Calculated properties

Compound; Symmetry; System; Functional; Remark; Formation energy [eV per atom]; experimental value
Ca₈P₂SbAsI₄; P1̄; -; PET-OMat-S (machine-learned potential); -; -1.41; -
Ga2PAs; Pmc21; -; PBEsol; -; -0.35; -
Al₂InScO₆; R3; -; SevenNet-l3i5 (machine-learned potential); -; -2.69; -
WMo₂NbSe₈; Pmm2; -; LDA; -; -0.70; -
VGaSrBaO₆; F4̄3m; -; TPSS; doubtful: it includes the strain energy of another functional's geometry; -2.54; -
In₄Te₂SeS; Pm; nanosheet, 1 layer; PBE+D3(BJ); -; -0.31; -
Zn₂SiGeP₄; I4̄; -; MACE-MPA-0 (machine-learned potential); -; -0.28; -
marcasite-type osmium diphosphide; -; -; PET-OMAD-S (machine-learned potential); -; -0.59; formation enthalpy -31.5 kcal/mol (298 K)
Ti₃GeO₈; Imm2; -; r²SCAN+rVV10; doubtful: it includes the strain energy of another functional's geometry; -2.92; -
Ga3Al2AsSb4; Imm2; -; PBEsol; -; -0.14; -
Na2MgCl4; Pbam; -; PET-MAD-S 1.6 (machine-learned potential); -; -2.13; -
Ga₆AlScO₁₂; P1; -; LDA; doubtful: it includes the strain energy of another functional's geometry; -2.46; -
Ag₂BrI; R3m; -; PET-MAD-S 1.6+D3(BJ) (machine-learned potential); -; -0.46; -
PbGeSSe; Pmn2₁; -; PET-OMAD-S (machine-learned potential); -; -0.38; -
Co₄Rh; I4/m; -; PET-OMat-S (machine-learned potential); -; 0.04; -
GaAlCd₂Y₆S₁₄; P3; -; LDA; doubtful: it includes the strain energy of another functional's geometry; -1.72; -
Nb₃CN₂; Immm; -; PBE; -; -0.90; -
NbSSe; P6₃mc; -; PBE+D3(BJ); -; -1.02; -
GaLa₃; Pm3̄m; -; PBE; -; -0.26; -
AlIn₂Sb₃; I4̄m2; -; PET-OMAD-S (machine-learned potential); -; -0.08; -
Bi2Sb2Se3Te3; Cm; -; r²SCAN+D3(BJ)-ATM; -; -0.24; -
Ca4In4Sb3As; R3m; -; PET-OMAD-S (machine-learned potential); -; -0.58; -
AlScY₂N₄; Cm; -; PBE; -; -1.40; -
Si₂AsP; Cm; -; PBE+D3(BJ); -; -0.09; -
MnFeCo3Ni3; P4mm; -; PBEsol; -; -0.01; -
Ni₈PtPdCo₄; P2/m; -; MACE-MPA-0 (machine-learned potential); -; 0.06; -
Ti6CN5; C2/m; -; PBEsol; -; -1.78; -
TiZrN; Cmmm; -; PET-OMAD-S (machine-learned potential); -; -1.45; -
Ta₂GaBiSe₈; P2; -; PBE; doubtful: it includes the strain energy of another functional's geometry; -0.54; -
SiSn; F-43m; -; PBEsol; -; 0.14; -
Ni₅PdFeMn; Amm2; -; MACE-MPA-0 (machine-learned potential); -; -0.10; -
FeZr₃Sc₃Te₂; Amm2; -; MACE-MPA-0 (machine-learned potential); -; -0.59; -